{"compound": "pseudomorphic osmium on molybdenum (100)", "system": "3 atomic layers thick", "method": "r²SCAN+rVV10", "remark": "the slab's magnetism may be an artefact", "work function [eV]": 4.55, "shortest distance from the first layer to substrate Mo [Å]": 2.66, "Bader charge per atom of the first layer [e]": -0.53, "magnitude of the top layer's Hirshfeld spin moment per atom [μB]": 0.26, "top layer's d-band centre relative to the Fermi level [eV]": -1.93}
{"compound": "single rhodium atom on the (0001) face of ruthenium", "system": "unreacted with the surface", "method": "PBEsol", "remark": "the same calculation in r2SCAN+rVV10 missed its lab check", "binding energy against the free atom (positive if bound) [eV]": 5.71}
{"compound": "Br_Si in NiSi₂(111) (Si-terminated, top-plane site)", "system": "Br displaced from the lattice site after relaxation", "method": "BEEF-vdW on rescaled rev-vdW-DF2 geometries", "remark": "the same calculation in rev-vdW-DF2 missed its lab check on pure metals; metastable, as the impurity lies lower away from the site", "substitution energy (Br taken from gaseous HBr minus ½ H2, Si returned to solid Si) [eV]": -0.12, "segregation energy (from the like site 4.6 Å deep, negative if this site is favored) [eV]": -3.53}
{"compound": "amorphous SiO₂ with 4.1×10¹⁴ OH/cm²", "system": "reaction O-H* + Mo(cht)(CO)3 → O-Mo(CO)3(cht·H)* (Mo(cht)(CO)3 = tricarbonyl(cycloheptatriene)molybdenum) at a full inhibitor layer of trimethoxy(propyl)silane (bound by Si(nPr)(OMe)3 + H* → SiC5H13O2* + CH4O; 2.8 per nm²), 1.45 nm² surface unit cell", "method": "rev-vdW-DF2//r²SCAN+rVV10", "remark": "not checked against measurements; from a constrained structure, not a true saddle; one patch of a glass that a learned potential made; the slab has a lower form", "transition-state energy (relative to the separated reactants) [eV]": 2.41, "activation barrier (from the adsorbed state) [eV]": 2.96, "shift of the transition-state energy by the inhibitor (inhibited less uninhibited surface, each at its best site) [eV]": 2.36}